Computed values

| Formula | Case | Method | Remark | Distance from Ni to its nearest bonded Al neighbour [angstrom] | Maximum Ni–Al bond length [angstrom] | Length of the shortest nickel–nickel bond [angstrom] | Maximum Ni–Ni bond length [angstrom] | Bond length between surface Ni and adsorbate Si [angstrom] |
|---|---|---|---|---|---|---|---|---|
| bare (110) face of NiAl | surface Ni atom (bonded to 6 Al and 4 Ni, and to Si of the adsorbate; 0.2 Å below the adsorbate-free surface's top heavy atom) beside intact adsorbed SiF4, coverage 1.08 × 10¹⁴ cm⁻² | r2SCAN+rVV10 | partly dissociated, with a bond stretched by over 18% | 2.38 | 2.53 | 2.73 | 2.92 | 2.20 |